DFT results

Q: What does HSE06 on r²SCAN+rVV10 geometries give for a slab model of the orthorhombic Pca21 Hf0.5Zr0.5O2 (001) surface (free-standing, 6 cation layers) (slab with 1 H2O taken up per side in a 26 Å² cell, c as the polar axis, Hf planes alternating with Zr planes, positive/negative faces defined as cut) (remark: not checked against measurements; the film left that phase as it relaxed, and what it became depends on the search)?
A: The surface excess energy per unit area relative to the parent crystal and gaseous H2O at 0 K, averaged over both sides is 0.458 J m⁻² and the total energy referenced to the bulk monoclinic (P21/c) crystal and isolated H2O molecules at T = 0 K is 193.1 meV per cation.